- hexagonal AuTa$_4$C$_2$P [#187]: GGA-PBEsol stiffness matrix element C33 418.4 GPa, stiffness matrix element C44 134.2 GPa, Poisson's ratio (Voigt–Reuss–Hill average) 0.282, longitudinal wave velocity of the polycrystalline aggregate 5.333 km s⁻¹, aggregate shear-wave velocity V$_S$ 2.937 km s⁻¹, Debye temperature from elastic constants 405.5 K
- tetragonal AgPt$_3$Ru$_2$ [#123]: HSE stiffness matrix element C33 311.6 GPa, stiffness matrix element C44 93.85 GPa, Poisson's ratio (Voigt–Reuss–Hill average) 0.303, longitudinal wave velocity of the polycrystalline aggregate 4.760 km s⁻¹, aggregate shear-wave velocity V$_S$ 2.530 km s⁻¹, Debye temperature from elastic constants 342.6 K
- hexagonal TiWS$_2$Se$_2$ [#187]: rVV10 stiffness matrix element C33 53.78 GPa, stiffness matrix element C44 8.60 GPa, Poisson's ratio (Voigt–Reuss–Hill average) 0.288
- hexagonal Hf$_2$SiO [#194]: GGA-PBEsol stiffness matrix element C33 279.5 GPa, stiffness matrix element C44 114.3 GPa, Poisson's ratio (Voigt–Reuss–Hill average) 0.288, longitudinal wave velocity of the polycrystalline aggregate 5.034 km s⁻¹, aggregate shear-wave velocity V$_S$ 2.746 km s⁻¹, Debye temperature from elastic constants 375.8 K
- tetragonal AuPdTi$_2$La [#107]: GGA-PBEsol stiffness matrix element C33 121.5 GPa, stiffness matrix element C44 27.12 GPa, Poisson's ratio (Voigt–Reuss–Hill average) 0.397, longitudinal wave velocity of the polycrystalline aggregate 4.039 km s⁻¹, aggregate shear-wave velocity V$_S$ 1.667 km s⁻¹, Debye temperature from elastic constants 203.9 K
- trigonal Ir$_2$PdSi$_2$ [#164]: GGA-PBEsol (remark: doubtful: two programs disagree under PBEsol) stiffness matrix element C33 253.3 GPa
- BaSrAsI [R3m]: optB88-vdW stiffness matrix element C33 43.12 GPa, stiffness matrix element C44 18.36 GPa, Poisson's ratio (Voigt–Reuss–Hill average) 0.250, longitudinal wave velocity of the polycrystalline aggregate 3.364 km s⁻¹, aggregate shear-wave velocity V$_S$ 1.942 km s⁻¹, Debye temperature from elastic constants 188.9 K
- tetragonal Li$_2$CsSeCl [#107]: GGA-PBEsol stiffness matrix element C33 25.02 GPa, stiffness matrix element C44 8.69 GPa, Poisson's ratio (Voigt–Reuss–Hill average) 0.242, longitudinal wave velocity of the polycrystalline aggregate 3.121 km s⁻¹, aggregate shear-wave velocity V$_S$ 1.821 km s⁻¹, Debye temperature from elastic constants 206.1 K
- Ta4Rh4Ga2BiSb [I-4]: B3LYP stiffness matrix element C33 233.6 GPa, stiffness matrix element C44 76.78 GPa, Poisson's ratio (Voigt–Reuss–Hill average) 0.320, longitudinal wave velocity of the polycrystalline aggregate 4.692 km s⁻¹, aggregate shear-wave velocity V$_S$ 2.415 km s⁻¹, Debye temperature from elastic constants 300.0 K
- Ba3Mg2Cu2As4 [P-3m1]: GGA-PBEsol stiffness matrix element C33 91.38 GPa, stiffness matrix element C44 38.21 GPa, Poisson's ratio (Voigt–Reuss–Hill average) 0.226, longitudinal wave velocity of the polycrystalline aggregate 4.398 km s⁻¹, aggregate shear-wave velocity V$_S$ 2.616 km s⁻¹, Debye temperature from elastic constants 294.4 K
- trigonal GeSn$_3$S$_7$Se [#156]: rVV10 stiffness matrix element C33 32.70 GPa, stiffness matrix element C44 9.72 GPa, Poisson's ratio (Voigt–Reuss–Hill average) 0.276
- tetragonal ZnLi$_2$Ba$_3$ [#123]: HSE stiffness matrix element C33 17.73 GPa, stiffness matrix element C44 10.64 GPa, Poisson's ratio (Voigt–Reuss–Hill average) 0.221, longitudinal wave velocity of the polycrystalline aggregate 2.654 km s⁻¹, aggregate shear-wave velocity V$_S$ 1.589 km s⁻¹, Debye temperature from elastic constants 152.0 K